Calculated properties

CH3CH(CH3)OH* → CH3CH(CH3)O* + H* step on the (0001) facet of Ru precovered with 1.3 DMBD per nm², 1.59 nm² cell, dmbd: 2,3-dimethylbutadiene by rev-vdW-DF2 → TS O···H distance (bond cleavage) 1.42 Å, modulus of the imaginary harmonic frequency of the transition structure on a rigid slab 1174 cm^-1, total net Bader charge of the adsorbed species in the TS geometry -0.39 e, ZPVE correction to the forward barrier height -0.24 eV